Computed values

DFT-LDA gives the (100) face of cesium lead tribromide (CsPbBr₃) (#140) (thickness t = 15.9 Å) a mean distance to the closest neighbouring atom of 2.995 Å, an extent of the slab's atomic coordinates along the surface normal of 14.38 Å and a shortest interatomic distance of 2.762 Å.